{"compound": "Co₂FeSi", "space_group": "No. 225", "system": "lead on the silicon site (PbSi), sublattice concentration 1/8", "method": "HISS", "mean density of states in a window of roughly ±0.4 eV centred on EF [states/eV per atom]": 0.112, "spin polarisation near the Fermi level [%]": 91.81, "total spin moment ms of the cell [μB]": 48, "largest on-site spin moment [μB]": 3.388}
{"compound": "ScTaCr₄", "space_group": "No. 216", "method": "WC", "mean density of states in a window of roughly ±0.4 eV centred on EF [states/eV per atom]": 0.689}
{"compound": "WRu₂Ir", "space_group": "No. 63", "method": "r²SCAN", "mean density of states in a window of roughly ±0.4 eV centred on EF [states/eV per atom]": 0.633, "G_Hill [GPa]": 208.7, "E_VRH [GPa]": 522.8, "Poisson's ratio (Voigt–Reuss–Hill average)": 0.253, "polycrystalline longitudinal sound velocity [km s⁻¹]": 6.098, "transverse wave speed cT in a polycrystalline solid [km s⁻¹]": 3.507}
{"compound": "Pt₉Pd₂Au", "space_group": "No. 123", "system": "neutral platinum-site vacancy (VPt) (site 2 of 4), cell size N_atoms = 24", "method": "LDA", "mean density of states in a window of roughly ±0.4 eV centred on EF [states/eV per atom]": 1.414}
{"compound": "Ag₂RhCl₆", "space_group": "No. 148", "system": "neutral silver-site vacancy (VAg), cell size N_atoms = 36", "method": "r²SCAN", "mean density of states in a window of roughly ±0.4 eV centred on EF [states/eV per atom]": 0.717}
{"compound": "NiAgCu₂", "space_group": "No. 139", "system": "neutral interstitial hydrogen atom (Hᵢ), cell size N_atoms = 32", "method": "MGGAC", "mean density of states in a window of roughly ±0.4 eV centred on EF [states/eV per atom]": 0.493}
{"compound": "HgP₂", "space_group": "No. 164", "method": "r2SCAN+D3(BJ)", "mean density of states in a window of roughly ±0.4 eV centred on EF [states/eV per atom]": 0.047}
{"compound": "LaPt₄CuGa₂", "space_group": "No. 166", "system": "silicon on the gallium site (SiGa), sublattice concentration 1/8", "method": "LDA", "mean density of states in a window of roughly ±0.4 eV centred on EF [states/eV per atom]": 0.395}
{"compound": "Hf₂Zr₂NbN₅", "space_group": "No. 5", "system": "tungsten on the zirconium site (WZr) (site 1 of 2), sublattice concentration 1/6", "method": "r²SCAN", "mean density of states in a window of roughly ±0.4 eV centred on EF [states/eV per atom]": 0.306}
{"compound": "Hf₃TiIn", "space_group": "No. 63", "method": "TM", "mean density of states in a window of roughly ±0.4 eV centred on EF [states/eV per atom]": 1.002}
{"compound": "Sn₈Si₄Ge₁₁N", "space_group": "No. 38", "method": "WC", "mean density of states in a window of roughly ±0.4 eV centred on EF [states/eV per atom]": 0.216}
{"compound": "Cr3Si-type Mo₃Pt", "system": "vanadium on the molybdenum site, sublattice concentration 1/24", "method": "rMS-RPBEl", "mean density of states in a window of roughly ±0.4 eV centred on EF [states/eV per atom]": 0.990}
{"compound": "ZrTa₄C₅", "space_group": "No. 139", "system": "tungsten on the tantalum site (WTa) (site 2 of 2), sublattice concentration 1/20", "method": "r²SCAN", "mean density of states in a window of roughly ±0.4 eV centred on EF [states/eV per atom]": 0.286}
{"compound": "Ti₉VSi₆", "space_group": "No. 149", "method": "r2SCAN+rVV10", "mean density of states in a window of roughly ±0.4 eV centred on EF [states/eV per atom]": 0.621}
{"compound": "MnFe₂ZnN", "space_group": "No. 123", "method": "LDA", "mean density of states in a window of roughly ±0.4 eV centred on EF [states/eV per atom]": 1.109, "spin polarisation near the Fermi level [%]": -18.52, "largest on-site spin moment [μB]": 2.421}
{"compound": "NiIn₄", "space_group": "No. 166", "method": "HSEsol", "mean density of states in a window of roughly ±0.4 eV centred on EF [states/eV per atom]": 0.358}
{"compound": "ZrNb₂WN₄", "space_group": "No. 156", "system": "molybdenum on the niobium site (MoNb) (site 1 of 2), sublattice concentration 1/8", "method": "HSE", "mean density of states in a window of roughly ±0.4 eV centred on EF [states/eV per atom]": 0.228}
{"compound": "Rh₆BSn₄", "space_group": "No. 194", "system": "neutral rhodium-site vacancy (VRh), cell size N_atoms = 44", "method": "HSE", "mean density of states in a window of roughly ±0.4 eV centred on EF [states/eV per atom]": 0.210}
{"compound": "Zn₄Cu₃Ag", "space_group": "No. 166", "method": "LDA", "mean density of states in a window of roughly ±0.4 eV centred on EF [states/eV per atom]": 0.261, "mixing enthalpy with respect to Fd-3m ZnAg and Fd-3m ZnCu [meV/atom]": 23.92}
{"compound": "SnGe₁₁", "space_group": "No. 6", "system": "aluminum on the germanium site (AlGe) (site 1 of 11), sublattice concentration 1/44", "method": "HSE", "mean density of states in a window of roughly ±0.4 eV centred on EF [states/eV per atom]": 0.100}
{"compound": "La₅Sn₃Cl", "space_group": "No. 193", "system": "bromine on the chlorine site (BrCl), sublattice concentration 1/4", "method": "GGA-PBEsol", "mean density of states in a window of roughly ±0.4 eV centred on EF [states/eV per atom]": 0.851}
{"compound": "Pt₂Cu₃", "space_group": "No. 6", "system": "neutral copper antisite on the platinum site (CuPt) (site 1 of 4), cell size N_atoms = 30", "method": "r2SCAN+SOC", "mean density of states in a window of roughly ±0.4 eV centred on EF [states/eV per atom]": 0.494}
{"compound": "SrTiPt2Al", "space_group": "I-4m2", "system": "neutral Al-on-Ti antisite, 25-atom cell", "method": "HSE", "mean density of states in a window of roughly ±0.4 eV centred on EF [states/eV per atom]": 0.586}
{"compound": "ordered In₀.₇₅Ga₀.₂₅Se", "space_group": "No. 221", "method": "GGA-PBEsol", "mean density of states in a window of roughly ±0.4 eV centred on EF [states/eV per atom]": 0.385, "highest phonon frequency at q = 0 for the cell used in the calculation [1/cm]": 155.2}